According to r²SCAN with HSE06 band edges, a S vacancy (V_S) in AgMg2InS4 (space group I-42m, #121) (optimal growth conditions for forming the defect) (remark: further charges may be stable) has an E_form at the VBM (q = +2) of 0.23 eV, an E_form at the VBM (q = +1) of 1.51 eV and an E_form at the VBM (q = 0) of 2.37 eV. At the r²SCAN+U level, a (201)-oriented surface of Ca4Mn2O7 (space group Cmce, #64) (CaO-terminated, with 2 O, Ca, Mn and O beneath, from the bulk band edges) shows an ionization potential (IP) of 3.6 eV. At the DFT-HSE06 level, the (102) surface of LiHSeO3 (space group P212121) (ending in LiHO2 over O, from the bulk band edges) shows an E_vac − E_CBM of 1.9 eV. According to r²SCAN with HSE06 band edges, Si on Be's site in MgBeSi2P4 (space group I-4) (remark: further charges may be stable) has a photoluminescence linewidth at 300 K for recombination of a valence-band hole with the defect in charge state +1 of 0.32 eV. At the DFT-HSE06 level, a (001)-oriented surface of CuGaSnS4 (space group I-4, #82) (terminated by half a layer of Ga, with 2 S beneath, from the bulk band edges) shows an ionization potential (IP) of 7.0 eV. At the r²SCAN+rVV10 with HSE06 band edges level, N at the S position (N_S) in Pt2SnS6 (space group C2/m, #12) (Wyckoff 4i, x = 0.33, y = 0, z = 0.9, growth conditions giving the defect its lowest formation energy) shows an energy of defect formation with the Fermi level at the gap centre of 3.44 eV. At the PBE0 level, B on Al's site next to Ca on Al's site in wurtzite AlN (space group P63mc) shows a (0/+1) charge transition level above the VBM of 0.86 eV and a (-1/0) charge transition level above the VBM of 1.93 eV. At the r²SCAN+rVV10 with HSE06 band edges level, a Se vacancy (V_Se) in rock salt PbSe (space group Fm-3m, #225) (remark: further charges may be stable) shows a (0/+2) charge transition level above the VBM of 0.60 eV and a (0/+2) charge transition level below the CBM of 0.12 eV.